Q: What does PBEsol give for W→Al substitution (W in place of Al) at the Σ3 (112)[1-10] symmetric tilt GB in CsCl-structure RuAl (solute concentration at the boundary of 1 atom/0.87 nm²) (remark: not checked against measurements)?
A: The E_seg at the most stable segregation site, relative to a substitutional site in bulk RuAl (negative if bound) is -0.37 eV.

Task: estimate the RPBE on r2SCAN geometries result for palladium on a nickel site at an antiphase domain boundary lying on (112) in nickel monoaluminide [Pm-3m] (R = 1/2[11-1]) (remark: not checked against measurements).
Answer: E_seg at the site nearest the fault plane, negative for binding -0.274 eV

Task: estimate the scalar-relativistic ωB97M-V result for a single gas-phase pair of neutral Ar and Ta atoms (lowest-energy state found, with respect to the isolated atoms) (remark: not checked against measurements; lacks spin-orbit coupling, which matters here).
Answer: interaction energy at a separation of 2.8 Å 0.241 eV, interaction energy at a separation of 3 Å 0.139 eV, interaction energy at a separation of 3.25 Å 0.060 eV and interaction energy at a separation of 3.5 Å 0.016 eV

Task: estimate the ωB97M-V//r2SCAN+rVV10 result for SiH4 adsorbed on fluorinated α-Al2O3(0001) with 5.1 terminal F and 5.1 bridging F per nm² (adsorbed as the whole molecule, 0.73 per square nanometre) (remark: not checked against measurements).
Answer: electronic adsorption energy ΔE_ads, exothermic negative -0.35 eV

Q: What does ωB97M(2)//PBE0-D3(BJ) give for the gas-phase reaction Ru(acac)3 + NH3 → Ru(NH2)(acac)2 + Hacac (acac: acetylacetonato) (remark: not checked against measurements)?
A: The enthalpy of reaction at 298 K is 141.2 kJ/mol.

Q: What does r2SCAN+rVV10 give for a gain peak (mostly the antisymmetric deformation of CH3 bonded to Si) in the infrared difference spectrum (after less before, reacting groups only, field normal to the surface, 20 cm-1 line width) of the step O-H* + SiMe3(NMe2) → O-SiMe3* + HNMe2 on dried amorphous SiO2, with strained, exposed Si and 1.4 free OH per nm² (1.5 nm² cell) (remark: such values missed their lab check in r2SCAN+rVV10; one small patch, and a learned potential made the glass; the product may have lower forms)?
A: The harmonic vibrational frequency is 1447 cm^-1.

Q: What does r2SCAN give for Re substituting for Zr (Re_Zr) in monoclinic zirconium oxide [P21/c] (net magnetization 2 μB (q = -1), 1 μB (q = -2), metastable geometry for q = -2) (remark: one charge is never the lowest (negative U); one charge would lose its carrier to a band; such values missed their lab check)?
A: The reorganisation energy λ for q = -1, starting at the q = -2 equilibrium geometry is 1.36 eV.

Q: What does DD-PBE0 on HSE06 geometries give for a vacancy of Si in HfSiO4 [I41/amd] (charge 0, spin 1, about C1 symmetry, nucleus: O with 1 Si at 1.63 Å and 2 Hf at 2.15 to 2.23 Å, 3.28 Å from the atom with the most spin) (remark: a lower, rearranged state exists; the state is in doubt)?
A: The ¹⁷O isotropic hyperfine coupling constant is -1.58 MHz, the b(¹⁷O) in A∥ = a + 2b is -1.29 MHz and the ∫(ρ↑ − ρ↓) dV over the atom's Voronoi cell is 0.012 electrons.

Q: What does r2SCAN+rVV10 give for a Pca2_1 Hf0.5Zr0.5O2(001) ferroelectric capacitor with TiN(110) top and bottom electrodes in short circuit (8 cation layers, ordered alloy, rock-salt TiN strained to match the film, abrupt interfaces, single domain, polarization referenced to cubic fluorite) (remark: not checked against measurements)?
A: The fraction of the bulk out-of-plane polarization retained at the center of the film is 73 %.

Task: estimate the r2SCAN result for H_O (one H on an O site) in amorphous InGaZnO4 (q = -1, H–Ga = 1.63 Å, H–In = 2.24 Å, nearest O at 2.49 Å from H) (remark: a learned potential made the glass; this method's wavenumbers just missed their lab check).
Answer: highest harmonic vibrational frequency of H 1661 cm^-1 and Bader charge of H -0.47 e

Q: What does PBE0-D3(BJ)//ωB97X-D3(BJ) give for gaseous Ru(Me-amd)2 (name: bis(N,N'-dimethylacetamidinato)ruthenium) (remark: not checked against measurements; more diffuse functions might bind the anion more)?
A: The anion vertical detachment energy is 0.25 eV.

Task: estimate the ωB97M-V//r2SCAN+rVV10 result for the reaction NH2* + phenol → OPh* + NH3 on amorphous Si3N4 with 4.3 NH2 and 4.3 NH per nm² (1.16 nm² cell) (remark: not checked against measurements; its edge-sharing tetrahedra may be unusually reactive; one patch of a glass that a learned potential made; the slab has a lower form).
Answer: reaction energy from the separated reactants to the adsorbed products -1.28 eV, reaction energy from the separated reactants to the separated products -0.78 eV and ΔE_des (gaseous product) 0.51 eV

Task: estimate the r2SCAN result for lanthanum(III) oxide [P-3m1] (A-type structure, in shear on (11-20) along [0001], other stresses relaxed) (remark: the indices depend on the axes' setting, which may be turned 180° about c from the usual one).
Answer: true stress in shear at 38.5% strain 5.83 GPa

Task: estimate the harmonic transition-state theory on r2SCAN+rVV10//rev-vdW-DF2 result for the elementary step C2H2_ad → 2 CH_ad on Rh(111) with an I precoverage of 4.0 × 10¹⁴ atoms/cm² (supercell area of 1.01 nm²) (remark: the same calculation in rev-vdW-DF2 missed its lab check on clean surfaces' barriers; only an estimate, as no saddle converged; the slab's lower magnetic state isn't used).
Answer: log10 of the forward rate coefficient in s⁻¹ at 200 °C 8.3, log10 of the forward rate coefficient in s⁻¹ at 300 °C 9.1, log10 of the forward rate coefficient in s⁻¹ at 400 °C 9.6 and 300 °C reverse rate constant per site at unit coverages, log10(k/s⁻¹) 3.8

Task: estimate the HSE06 result for C40 vanadium disilicide (remark: not checked against measurements).
Answer: ρ₀λ product along a (constant mean free path approximation) 21.0 ×10⁻¹⁶ Ω m², c-axis ρ₀λ figure of merit in the constant-mean-free-path approximation 19.4 ×10⁻¹⁶ Ω m² and orientation-averaged ρ₀λ figure of merit in the constant-mean-free-path approximation 20.5 ×10⁻¹⁶ Ω m²

Task: estimate the HSE06 result for Ag substituting for Ga (Ag_Ga) in hexagonal gallium mononitride (net spin moment: 3 μB for charge +1, 2 μB for charge 0).
Answer: (+/0) level relative to the valence band maximum 0.67 eV and (+/0) level's depth below the conduction band minimum 2.55 eV

Task: estimate the HSE06 (partly with r2SCAN force constants) + T-matrix and Boltzmann transport result for a substitutional Ir dopant (Ir_Si) in diamond cubic elemental silicon (q = +1, n_def = 1 × 10²⁰ cm⁻³, no scattering by free carriers) (remark: the same calculation in r2SCAN missed its lab check on dopants that give free carriers; from a small supercell, whose images affect the defect strongly).
Answer: relative reduction in κph (300 K) 65 % and excess thermal resistivity at 300 K 11 m K/kW

Q: What does PBEsol give for off-center C on the Al site in Al3 Pd2 [P-3m1] (Al site with multiplicity 1 and Wyckoff letter a) (remark: not checked against measurements)?
A: The formation energy above that of the most favorable C site, at the Pd-rich extreme where the formation energy of a native defect falls to zero is 1.98 eV, the formation energy above that of the most favorable C site, at the Al-rich extreme where the formation energy of a native defect falls to zero is 3.48 eV and the formation energy relative to the most stable C site, at the midpoint of the chemical potential range is 2.73 eV.

Task: estimate the scalar-relativistic Hartree-Fock result for a single gas-phase pair of neutral Mo and Xe atoms (head-on impact, CM-frame energies, lowest electronic state obtained) (remark: not checked against measurements).
Answer: r_min(E = 1 eV) 2.732 angstrom, r_min(E = 3 eV) 2.334 angstrom, r_min(E = 10 eV) 1.957 angstrom, r_min(E = 30 eV) 1.620 angstrom, r_min(E = 100 eV) 1.282 angstrom and r_min(E = 300 eV) 0.989 angstrom

Q: What does detailed balance with unit sticking on rev-vdW-DF2 give for SiH3CH3 on Si/Ti-terminated Ti5Si3(0001) (remark: this method missed its lab check on binding energies; the program warned about an electronic state)?
A: The log10 k_des (s⁻¹) at 200 °C is -9.1, the log10 k_des (s⁻¹) at 300 °C is -4.6 and the log10 k_des (s⁻¹) at 400 °C is -1.4.

Task: estimate the rev-vdW-DF2//r2SCAN+rVV10 result for initially bare Ir(111), after adsorbing 7.9 I per nm² (0.76 nm² cell) (remark: r2SCAN+rVV10 missed its lab check on level shifts).
Answer: vacuum level relative to the Fermi level 4.57 eV and work function shift with respect to the unmodified surface -1.20 eV

Q: What does LC-ωPBE-D3(BJ)/SMD//B3LYP-D4 give for Si(CH3)3(OSiH3) + H2SO4 = Si(CH3)3(OS(O)2(OH)) + SiH3(OH) (aqueous, forward reaction) (pure water as a continuum only, non-dissociated solutes at 1 mol/L) (remark: checked against only a few measurements)?
A: The ΔG of reaction (25 °C) is -4.8 kJ/mol.

Q: What does CCSD(T)//PBE0-D3(BJ) give for the gas-phase reaction Al(CH3CH(CH2)CH3)2(acac) → Al(CH3CH(CH2)CH3)2 + acac (acac: acetylacetonate) (remark: not checked against measurements)?
A: The enthalpy of reaction at 298 K is 577.9 kJ/mol.

Task: estimate the scalar-relativistic MP2 result for a single gas-phase pair of neutral Ca and Ta atoms (lowest-energy state found, with respect to the isolated atoms) (remark: not checked against measurements; lacks spin-orbit coupling, which matters here).
Answer: interaction energy at a separation of 1 Å 138.9 eV, interaction energy at a separation of 1.1 Å 89.50 eV, interaction energy at a separation of 1.2 Å 58.38 eV, interaction energy at a separation of 1.3 Å 38.38 eV, interaction energy at a separation of 1.4 Å 25.00 eV and interaction energy at a separation of 1.5 Å 16.25 eV

Task: estimate the rev-vdW-DF2 result for the ring species cyclo[CH2CHCHCHCHCHCHCH] adsorbed on Si-terminated PtSi(011), axes ordered b < a < c.
Answer: d_min(C–Si), adsorbate C to surface Si 1.94 angstrom, d_min(C–Pt), adsorbate C to surface Pt 2.28 angstrom and d_max(C-C) within the adsorbate 1.54 angstrom

Q: What does r2SCAN give for interstitial Si in rutile SnO2 [P42/mnm] (remark: a lower state may be missing; the spin is unsure)?
A: The N_unpaired (q = +4) is 0.0, the N_unpaired (q = +3) is 1 and the Si local moment for q = +3 (PAW sphere) is 0.00 μB.

Q: What does r2SCAN give for tungsten silicide [I4/mmm] (C11b phase, pure shear stress on the (110) plane in the [1-11] direction)?
A: The shortest W–Si bond length at peak stress among bonds present in the unstrained crystal is 2.53 angstrom, the longest W-Si distance at maximum stress among pairs that are neighbours in the undeformed lattice is 2.95 angstrom, the smallest silicon–silicon separation at maximum stress between atoms that were neighbours at zero strain is 2.54 angstrom and the max. Si-Si interatomic distance at max. stress (zero-strain neighbor list) is 2.96 angstrom.

Task: estimate the r2SCAN-D4//ωB97X-D3(BJ) result for the gas-phase dissociative electron attachment e⁻ + Zn(OH)(Me-amd) → Zn(OH) + Me-amd⁻ (Me-amd: N,N'-dimethylacetamidinato) (remark: not checked against measurements).
Answer: thermochemical threshold at 0 K 1.86 eV

Task: estimate the r2SCAN ΔSCF on HSE06 geometries result for an O atom (bonded to 2 Si at 1.62 Å with an angle of 152°; 3.3 Å from the defect's centre; 1.0 Å into the amorphous SiO2 from the Si/SiO2 interface at the channel's upper face) at a Si dangling bond (backed by three Si) (charge +1; 1.0 Å into the Si from the Si/SiO2 interface at the channel's upper face) in a stack of Al-doped HfO2/SiO2 gate stack on Si(001) (remark: atoms' shifts narrowly missed their lab check; one small model of the interface).
Answer: O 1s BE shift vs. the same atom without the defect 0.07 eV

Q: What does optB88-vdW give for tungsten(IV) selenide [P63/mmc] (2H, uniaxial tensile stress along [0001]) (remark: not checked against measurements)?
A: The engineering tensile strain at peak stress is 10 %.

Q: What does DLPNO-CCSD(T)/CBS//B3LYP-D4 plus ωB97M-V/SMD solvation with no outer waters give for the aqueous equilibrium [Sc(H2O)7]³⁺ + C2O4²⁻ ⇌ [Sc(C2O4)(H2O)5]⁺ + 2 H2O (ligand, in any protonation state: oxalate) (remark: the same calculation in ωB97M-V/SMD missed its lab check; the method's mean absolute error on like measurements is 9.5 log units)?
A: The lg K for complex formation at 25 °C is 24.1.

Task: estimate the r2SCAN+rVV10 result for wurtzite ZnO doped with Ge (4.17% of cation sites), charge-compensated by cation vacancies (4.17% of cation sites) (fully relaxed, single Zn44Ge2O48 SQS, single domain) (remark: this method missed its lab check).
Answer: piezoelectric charge coefficient (d33) 13.9 pm/V, piezoelectric charge coefficient (d31) -6.9 pm/V, piezoelectric charge coefficient (d15) -14.6 pm/V and effective d33,f of a film clamped by its substrate, along c 6.86 pm/V